Computed values

CH3C(O)CHCCH2* on Si-terminated PtSi(011) (setting with b < a < c)
functional: detailed balance with unit sticking on optB88-vdW//rev-vdW-DF2
remark: the same calculation in rev-vdW-DF2 missed its lab check on binding energies
log₁₀ of the desorption rate coefficient in s⁻¹ at 200 °C: -14.5
log₁₀ of the desorption rate coefficient in s⁻¹ at 300 °C: -8.5
log₁₀ of the desorption rate coefficient in s⁻¹ at 400 °C: -4.3